First-principles data

According to optB88-vdW//PBE0-D3(BJ), the gas-phase reaction Al(C2H5)3 → Al(C2H5)2(CH2) + CH3 (remark: not checked against measurements) has a reaction enthalpy at 298 K of 330.4 kJ/mol.

At the r²SCAN-D4//PBE0-D3(BJ) level, the gas-phase reaction B(NEtMe)3 → B(NHMe)(NEtMe)2 + C2H4 (remark: not checked against measurements) shows a reaction enthalpy at 298 K of 80.4 kJ/mol.

At the r²SCAN-D4//PBE0-D3(BJ) level, the gas-phase reaction ZnH(NEt2) → Zn + HNEt2 (remark: not checked against measurements) shows a reaction enthalpy at 298 K of 25.8 kJ/mol.

According to r²SCAN-D4//PBE0-D3(BJ), the gas-phase reaction BiH2(hmds) → BiH + SiMe3(NHSiMe3) (hmds: bis(trimethylsilyl)amido) (remark: not checked against measurements; spin-orbit coupling is treated only roughly) has a reaction enthalpy at 298 K of -17.2 kJ/mol.

According to PBE0-D3(BJ), the gas-phase reaction Hf(OMe)3(OtBu) → Hf(OH)(OMe)3 + Me2C=CH2 (remark: not checked against measurements) has a reaction enthalpy at 298 K of 75.6 kJ/mol and a reaction entropy at 298 K and 1 bar of 206 J/(mol K).

At the PW6B95-D3(BJ)//ωB97X-D3(BJ) level, the gas-phase reaction Ru(EtCp)(dmpd) + SiH(NH2)3 → RuH(dmpd) + Si(NH2)3(cyclo[C(CH2CH3)CHCHCHCH]) (second reactant: a molecular model of a hydride on nitride; surface modeled: silicon nitride; dmpd: 2,4-dimethylpentadienyl) (remark: not checked against measurements) shows a reaction enthalpy at 298 K of 301.9 kJ/mol.

At the r²SCAN-D4//PBE0-D3(BJ) level, the gas-phase reaction Ir(EtCp)(chd) → Ir(CH3)(chd) + cyclo[C(CH2)CHCHCHCH] (chd: 1,3-cyclohexadiene) (remark: not checked against measurements) shows a reaction enthalpy at 298 K of 321.5 kJ/mol.

According to ωB97M(2)//PBE0-D3(BJ), the gas-phase reaction Mo(O)HCl2 → MoOCl + HCl (remark: not checked against measurements) has a reaction enthalpy at 298 K of 245.9 kJ/mol.